Computed values

Formula & System & Functional & Remark & N↑ − N↓ in the atom's Voronoi cell [electrons] \\
\hline
ferroelectric orthorhombic HfO$_2$ & complex formed by hafnium-site strontium and oxygen-site nitrogen, charge 0, spin 1/2, on the O site with 3 Hf at a mean 2.10 Å, about C1 symmetry, nucleus: Hf with 7 O at 2.02 to 2.34 Å, 2.97 Å from the atom with the most spin & r²SCAN on HSE06 geometries & the electron may be partly the host's own & 0.009 \\